When an unsupported (010) nanosheet comprising 5 cationic layers of m-ZrO2 (P21/c) (bare surfaces) is calculated with r2SCAN+rVV10 (remark: not checked against measurements; it may have no barrier to the lower form; only metastable), the in-plane surface stress τ in the direction of the 5.13 Å cell vector (positive in tension) is 1.02 N/m, the τ_⊥ (surface stress normal to the 5.13 Å cell edge, tension positive) is 2.61 N/m and the magnitude of the surface shear stress along the 5.13 Å cell edge is 0.24 N/m.